Calculated properties

A Bi dopant on a Te site (site 2 of 2) in Pb4SnSe3Te2 in Cm (1 in 6) was studied in LDA (remark: doubtful), where its total spin moment per cell equals 0.007 μB and its largest atomic spin magnetic moment equals 0.001 μB.
A Hf dopant on a La site in LaYAl2O6 in R32 (1 in 4) was studied in PBE (remark: doubtful: the moment doesn't fit the electron count, so bands are partly filled on this k-mesh), where its total spin moment per cell equals 0.851 μB and its largest atomic spin magnetic moment equals 0.307 μB.
A Cd dopant on a Li site (9-fold site) in hexagonal trilithium phosphide in P63/mmc (under +2% of biaxial strain in the (0001) plane, 1 in 54) was studied in HSE06 (remark: doubtful), where its total spin moment per cell equals 1 μB.
Within PBE, a neutral vacancy on the As sublattice (site 2 of 2) in BaSrIn4As4 in P-3m1 (30-atom cell) (remark: doubtful) is found to have a total spin moment per cell of 0.234 μB and a largest atomic spin magnetic moment of 0.015 μB.
Within r2SCAN, a neutral vacancy on the P sublattice in aluminum orthophosphate in I-4 (under -1% of biaxial strain in the (001) plane, 48-atom cell) is found to have a total spin moment per cell of 5 μB and a largest atomic spin magnetic moment of 1.066 μB.
A C dopant on a N site (site 1 of 2) in beta-trisilicon tetranitride (1 in 24) was studied in LDA, where its total spin moment per cell equals 1 μB and its largest atomic spin magnetic moment equals 0.365 μB.
A Cl dopant on a Se site in beta-indium(II) selenide in P63/mmc (1 in 16) was studied in optB88-vdW (remark: doubtful: the moment doesn't fit the electron count, so bands are partly filled on this k-mesh), where its total spin moment per cell equals 0.555 μB and its largest atomic spin magnetic moment equals 0.087 μB.
Neutral antisite Al on the Sb sublattice in Al2PSb in P-4m2 (32-atom cell) was studied in LDA (remark: doubtful: the moment doesn't fit the electron count, so bands are partly filled on this k-mesh), where its total spin moment per cell equals 1.268 μB and its largest atomic spin magnetic moment equals 0.353 μB.
Within r2SCAN+rVV10, a neutral O interstitial in tausonite (strontium titanium oxide) (40-atom cell) is found to have a total spin moment per cell of 2 μB and a largest atomic spin magnetic moment of 1.178 μB.
A neutral vacancy on the In sublattice (site 1 of 5) in In5GaAs5Sb in P3m1 (48-atom cell) was studied in PBE+D3(BJ) (remark: doubtful: the moment doesn't fit the electron count, so bands are partly filled on this k-mesh), where its total spin moment per cell equals 0.739 μB and its largest atomic spin magnetic moment equals 0.052 μB.
A neutral vacancy on the W sublattice (site 2 of 4) in W4Se7Te in P3m1 (36-atom cell) was studied in PBEsol (remark: doubtful), where its total spin moment per cell equals 0.349 μB and its largest atomic spin magnetic moment equals 0.049 μB.
Sc substituting for Zr in ZrSiC2 in P63mc (25% Sc) was studied in PBEsol (remark: doubtful), where its total spin moment per cell equals 0.389 μB and its largest atomic spin magnetic moment equals 0.156 μB.